rhombohedral-stacked WSe₂ bilayer in the AbA BcB configuration, 0.5 GPa pressure applied perpendicular to the layers, first letter is the lowest site, anion sites in capitals by optB86b-vdW (remark: not checked against measurements; sensitive to the choice of valence shells) → interlayer spacing d (between the facing atomic planes) 3.132 Å
antiparallel PtS₂/H-MoTe₂ heterobilayer with AbA BaC stacking (PtS₂ on top), stacking order: bottom → top, anions: uppercase, in-plane lattices: strained to match by rev-vdW-DF2 (remark: not checked against measurements; sensitive to the choice of valence shells) → interlayer spacing d (between the facing atomic planes) 3.153 Å
AbC AcB-stacked antiparallel heterobilayer of SnS₂ on ZrS₂, stacking order: bottom → top, anions: uppercase, in-plane lattices: strained to match by rev-vdW-DF2 (remark: not checked against measurements; sensitive to the choice of valence shells) → interlayer spacing d (between the facing atomic planes) 2.933 Å
parallel-stacked bilayer BN (Ab Bc registry), under -4% biaxial strain, stacking listed bottom to top, anions in uppercase by LDA (remark: not checked against measurements) → interlayer spacing d (between the facing atomic planes) 3.223 Å, change in electrostatic potential from the bottom vacuum to the top vacuum 122.1 mV, interlayer C-mode frequency (rigid-layer approximation) 35.0 cm^-1, out-of-plane rigid-layer mode frequency 81.4 cm^-1, average electrostatic potential at the top-layer atoms relative to the bottom-layer atoms 119.0 mV
MoSSe/MoSe₂ heterobilayer with AbA BcB stacking (top layer Se-Mo-S from the bottom up), stacking order: bottom → top, anions: uppercase, in-plane lattices: strained to match by optB86b-vdW (remark: not checked against measurements; sensitive to the choice of valence shells) → interlayer spacing d (between the facing atomic planes) 3.199 Å
rhombohedral-stacked MoSe₂ bilayer in the AbA BcB configuration, registry given bottom first, anions in caps by optB86b-vdW (remark: not checked against measurements; sensitive to the choice of valence shells) → interlayer spacing d (between the facing atomic planes) 3.170 Å
vdW heterobilayer (top layer HfSe₂, bottom layer ZrSe₂, 0° twist, AbC AbC stacking), stacking order: bottom → top, anions: uppercase, in-plane lattices: strained to match by rev-vdW-DF2 (remark: not checked against measurements; sensitive to the choice of valence shells) → interlayer spacing d (between the facing atomic planes) 2.990 Å
antiparallel bilayer ZrSe₂ with AbC AcB stacking, 4 GPa pressure applied perpendicular to the layers, first letter is the lowest site, anion sites in capitals by rev-vdW-DF2 (remark: not checked against measurements; sensitive to the choice of valence shells) → interlayer spacing d (between the facing atomic planes) 2.709 Å
a parallel bilayer of SnSe2 on GaSe in AbbA BcA stacking, sites lettered from the bottom, anions in capitals, strained to a common lattice by LDA (remark: not checked against measurements) → interlayer spacing d (between the facing atomic planes) 3.004 Å, change in electrostatic potential from the bottom vacuum to the top vacuum -108.7 mV, interlayer C-mode frequency (rigid-layer approximation) 15.0 cm^-1, out-of-plane rigid-layer mode frequency 27.6 cm^-1
bilayer H-MoTe₂ with 3R-type AbA BcB stacking, under +2% biaxial strain, stacking listed bottom to top, anions in uppercase by LDA (remark: not checked against measurements) → interlayer spacing d (between the facing atomic planes) 3.265 Å, change in electrostatic potential from the bottom vacuum to the top vacuum -82.8 mV, interlayer C-mode frequency (rigid-layer approximation) 19.1 cm^-1, out-of-plane rigid-layer mode frequency 26.3 cm^-1, energy spacing between the highest and second-highest valence bands at K 99 meV, average electrostatic potential at the top-layer atoms relative to the bottom-layer atoms -78.5 mV
an antiparallel bilayer of PtSe2 in AbC AcB stacking, under a vertical pressure of 2 GPa, sites lettered from the bottom, anions in capitals by rev-vdW-DF2 (remark: not checked against measurements; sensitive to the choice of valence shells) → interlayer spacing d (between the facing atomic planes) 2.597 Å
antiparallel bilayer of boron phosphide on WS2 in AbA Ba stacking, stacking order: bottom → top, anions: uppercase, in-plane lattices: strained to match by optB86b-vdW (remark: not checked against measurements; sensitive to the choice of valence shells) → interlayer spacing d (between the facing atomic planes) 3.474 Å
an antiparallel bilayer of HfSe2 in AbC AcB stacking, sites lettered from the bottom, anions in capitals by rev-vdW-DF2 (remark: not checked against measurements; sensitive to the choice of valence shells) → interlayer spacing d (between the facing atomic planes) 3.108 Å
bilayer of H-MoSTe (S-Mo-Te from the bottom) on MoSe2 in AbA BcB stacking, stacking order: bottom → top, anions: uppercase, in-plane lattices: strained to match by r²SCAN+rVV10 (remark: not checked against measurements) → interlayer spacing d (between the facing atomic planes) 3.093 Å, change in electrostatic potential from the bottom vacuum to the top vacuum 1370.6 mV, interlayer C-mode frequency (rigid-layer approximation) 18.2 cm^-1, out-of-plane rigid-layer mode frequency 29.9 cm^-1, electron transfer between the layers (positive when the upper layer gains electrons) 5.33 ×10¹² cm⁻²
parallel-stacked bilayer SnSe₂ (AbC AbC), registry given bottom first, anions in caps by LDA (remark: not checked against measurements) → interlayer spacing d (between the facing atomic planes) 2.708 Å, interlayer C-mode frequency (rigid-layer approximation) 22.1 cm^-1, out-of-plane rigid-layer mode frequency 29.2 cm^-1
rhombohedral-stacked MoS₂ bilayer in the AbA BcB configuration, 2 GPa pressure applied perpendicular to the layers, first letter is the lowest site, anion sites in capitals by r²SCAN+rVV10 (remark: not checked against measurements) → interlayer spacing d (between the facing atomic planes) 2.903 Å, change in electrostatic potential from the bottom vacuum to the top vacuum -82.6 mV, interlayer C-mode frequency (rigid-layer approximation) 27.8 cm^-1, out-of-plane rigid-layer mode frequency 48.6 cm^-1, energy spacing between the highest and second-highest valence bands at K 90 meV, average electrostatic potential at the top-layer atoms relative to the bottom-layer atoms -80.2 mV
bilayer of GaSe-type Ga2SSe (Se-Ga-Ga-S from the bottom) on H-MoTe2 in AbA BccB stacking, stacking order: bottom → top, anions: uppercase, in-plane lattices: strained to match by r²SCAN+rVV10 (remark: not checked against measurements) → interlayer spacing d (between the facing atomic planes) 3.444 Å, change in electrostatic potential from the bottom vacuum to the top vacuum -189.0 mV, interlayer C-mode frequency (rigid-layer approximation) 14.3 cm^-1, out-of-plane rigid-layer mode frequency 25.1 cm^-1, electron transfer between the layers (positive when the upper layer gains electrons) -0.16 ×10¹² cm⁻²
a parallel bilayer of PtSe2 on HfS2 in AbC AbC stacking, sites lettered from the bottom, anions in capitals, strained to a common lattice by optB86b-vdW (remark: not checked against measurements; sensitive to the choice of valence shells) → interlayer spacing d (between the facing atomic planes) 2.953 Å
bilayer of α-In2Se3-type Ga2Se3 (fourfold side down) in AbBcA BcCaB stacking, registry given bottom first, anions in caps by rev-vdW-DF2 (remark: not checked against measurements; rough, as the gap is nearly or fully closed; sensitive to the choice of valence shells) → interlayer spacing d (between the facing atomic planes) 3.110 Å
AbC AcB-stacked antiparallel heterobilayer of PtSe₂ on ZrS₂, stacking order: bottom → top, anions: uppercase, in-plane lattices: strained to match by LDA (remark: not checked against measurements) → interlayer spacing d (between the facing atomic planes) 2.847 Å, change in electrostatic potential from the bottom vacuum to the top vacuum 37.6 mV, interlayer C-mode frequency (rigid-layer approximation) 17.4 cm^-1, out-of-plane rigid-layer mode frequency 37.5 cm^-1
parallel bilayer of MgCl2 on H-MoTe2 in AbA BcA stacking, stacking order: bottom → top, anions: uppercase, in-plane lattices: strained to match by optB86b-vdW (remark: not checked against measurements; sensitive to the choice of valence shells) → interlayer spacing d (between the facing atomic planes) 3.405 Å
MoS₂ monolayer covered by a parallel-oriented WS₂ monolayer in AbA BcB registry, stacking order: bottom → top, anions: uppercase, in-plane lattices: strained to match by LDA (remark: not checked against measurements) → interlayer spacing d (between the facing atomic planes) 2.916 Å, change in electrostatic potential from the bottom vacuum to the top vacuum -40.2 mV, interlayer C-mode frequency (rigid-layer approximation) 22.6 cm^-1, out-of-plane rigid-layer mode frequency 33.7 cm^-1
monolayer PtSe₂ on monolayer GaSe (parallel, AbbA BcA stacking), stacking order: bottom → top, anions: uppercase, in-plane lattices: strained to match by r²SCAN+rVV10 (remark: not checked against measurements) → interlayer spacing d (between the facing atomic planes) 3.172 Å, change in electrostatic potential from the bottom vacuum to the top vacuum -211.0 mV, interlayer C-mode frequency (rigid-layer approximation) 14.0 cm^-1, out-of-plane rigid-layer mode frequency 23.8 cm^-1, electron transfer between the layers (positive when the upper layer gains electrons) 6.19 ×10¹² cm⁻²
monolayer PtS₂ on monolayer GaS (parallel, AbbA BcA stacking), stacking order: bottom → top, anions: uppercase, in-plane lattices: strained to match by optB86b-vdW (remark: not checked against measurements; sensitive to the choice of valence shells) → interlayer spacing d (between the facing atomic planes) 2.969 Å
bilayer heterostructure of H-WSTe atop MoSe₂ (stacking sequence AbA BaB, S-W-Te with S at the interface), stacking order: bottom → top, anions: uppercase, in-plane lattices: strained to match by optB86b-vdW (remark: not checked against measurements; sensitive to the choice of valence shells) → interlayer spacing d (between the facing atomic planes) 3.108 Å
rhombohedral-stacked WS₂ bilayer in the AbA BcB configuration, registry given bottom first, anions in caps by optB86b-vdW (remark: not checked against measurements; sensitive to the choice of valence shells) → interlayer spacing d (between the facing atomic planes) 3.069 Å
antiparallel bilayer PtS₂ with AbC AcB stacking, under -4% biaxial strain, stacking listed bottom to top, anions in uppercase by rev-vdW-DF2 (remark: not checked against measurements; sensitive to the choice of valence shells) → interlayer spacing d (between the facing atomic planes) 2.928 Å
bilayer α-In₂Se₃ with AbBcA BaCcB stacking (tetrahedral sides facing away from each other), 2 GPa pressure applied perpendicular to the layers, first letter is the lowest site, anion sites in capitals by rev-vdW-DF2 (remark: not checked against measurements; a layer's own planes slip at some shifts, so it may keep its form only by symmetry; sensitive to the choice of valence shells) → interlayer spacing d (between the facing atomic planes) 2.646 Å
a bilayer of α-In2Se3-type Ga2S3 (fourfold side down) in AbBcA BaAcB stacking, sites lettered from the bottom, anions in capitals by rev-vdW-DF2 (remark: not checked against measurements; sensitive to the choice of valence shells) → interlayer spacing d (between the facing atomic planes) 3.096 Å
a bilayer of MoSSe (S-Mo-Se from the bottom) in AbA CaC stacking, sites lettered from the bottom, anions in capitals by r²SCAN+rVV10 → interlayer spacing d (between the facing atomic planes) 3.203 Å, interlayer C-mode frequency (rigid-layer approximation) 17.3 cm^-1, out-of-plane rigid-layer mode frequency 31.7 cm^-1
vdW heterobilayer (top layer SnSe₂, bottom layer ZrSe₂, 0° twist, AbC AbC stacking), stacking order: bottom → top, anions: uppercase, in-plane lattices: strained to match by LDA (remark: not checked against measurements) → interlayer spacing d (between the facing atomic planes) 2.804 Å, change in electrostatic potential from the bottom vacuum to the top vacuum -42.2 mV, interlayer C-mode frequency (rigid-layer approximation) 18.0 cm^-1, out-of-plane rigid-layer mode frequency 34.4 cm^-1
a bilayer of WSSe (S-W-Se from the bottom) on MoSSe (Se-Mo-S from the bottom) in AbA BaB stacking, sites lettered from the bottom, anions in capitals, strained to a common lattice by rev-vdW-DF2 (remark: not checked against measurements; sensitive to the choice of valence shells) → interlayer spacing d (between the facing atomic planes) 3.034 Å